Formula; Symmetry; System; Functional; Remark; Result
NiSi; Pnma; zinc diffusion by exchange with a vacancy, on Si's site, paired with a vacancy of Si, axes b < a < c; PBEsol on r2SCAN geometries; the same calculation in r2SCAN missed its lab check; diffusion activation energy at constant vacancy concentration 1.43 eV
the reaction Al(N(CH3)2)2* → Al(N(CH3)2)* + N(CH3)2* on Al/Co-terminated CoAl(110); -; -; harmonic transition-state theory on RPBE//rev-vdW-DF2; -; "lg(k_fwd/s⁻¹) at 200 °C 8.6; lg(k_fwd/s⁻¹) at 300 °C 9.5; lg(k_fwd/s⁻¹) at 400 °C 10.1; log10(k_rev/s⁻¹) at 300 °C, per site at unit coverages 8.0"